Simulation summary

Crystal & Space group & Method & Result \\
\hline
Cs2NaPuBr6 (cesium sodium plutonium bromide) & Fm-3m, cubic & r²SCAN+U & local magnetic moment on Pu 4.79 μ_B \\
Li3Nb4VO12 (lithium niobium vanadium oxide) & P1, triclinic & r²SCAN+U & local magnetic moment on V 2.01 μ_B \\
C20H40CuN6O8 & P-1, triclinic & r²SCAN+rVV10 & local magnetic moment on Cu 0.64 μ_B \\
MnRuGe & P-62m & r2SCAN & local magnetic moment on Mn 3.84 μ_B; local magnetic moment on Ru 0.41 μ_B \\